Simulation summary

We ran ωB97M-V/SMD//B3LYP-D4 with 12 explicit outer waters on the aqueous equilibrium [MoO3(OH)]⁻ + C6H5NO2 ⇌ [MoO3(C6H4NO2)(H2O)]⁻ (ligand, in any protonation state: picolinate) (remark: not checked against measurements, and ωB97M-V/SMD's mean absolute error on binding constants is 1.8 log units) and found that its log_10 K (25 °C) is 2.4 and its standard reaction Gibbs energy at 25 °C is -14.0 kJ mol⁻¹.